DFT results

bilayer of GaSe-type GaInS2 (S-Ga-In-S from the bottom) on GaSe-type GaInS2 (S-In-Ga-S from the bottom) sliding from AbbA BccB to AbbA CaaC stacking, stacking written from the bottom layer up, anion sites capitalized
functional: rev-vdW-DF2
remark: not checked against measurements
γDW (shear, Frenkel-Kontorova): 0.685 eV/nm
Frenkel-Kontorova tensile soliton energy: 1.125 eV/nm
tensile domain-wall width w from the Frenkel-Kontorova (FK) model: 5.94 nm

bilayer MoSSe along the AbA BcB → AbA CaC sliding path (bottom layer Se-Mo-S, top layer S-Mo-Se, read upward), vertical pressure Pz = 8 GPa, site labels in bottom-up order, uppercase anions
functional: optB86b-vdW
remark: not checked against measurements; sensitive to the choice of valence shells
γDW (shear, Frenkel-Kontorova): 1.778 eV/nm
Frenkel-Kontorova tensile soliton energy: 2.854 eV/nm
tensile domain-wall width w from the Frenkel-Kontorova (FK) model: 3.18 nm

bilayer WSSe along the AbA BcB → AbA CaC sliding path (bottom layer S-W-Se, top layer Se-W-S, read upward), vertical pressure Pz = 8 GPa, site labels in bottom-up order, uppercase anions
functional: DFT-LDA
remark: not checked against measurements
γDW (shear, Frenkel-Kontorova): 2.055 eV/nm
Frenkel-Kontorova tensile soliton energy: 3.225 eV/nm
tensile domain-wall width w from the Frenkel-Kontorova (FK) model: 3.18 nm

antiparallel bilayer of Bi2Te3 sliding from AbCaB CbAcB to AbCaB AcBaC stacking, stacking written from the bottom layer up, anion sites capitalized
functional: optB86b-vdW
remark: not checked against measurements; sensitive to the choice of valence shells
γDW (shear, Frenkel-Kontorova): 0.897 eV/nm
Frenkel-Kontorova tensile soliton energy: 1.485 eV/nm
tensile domain-wall width w from the Frenkel-Kontorova (FK) model: 5.05 nm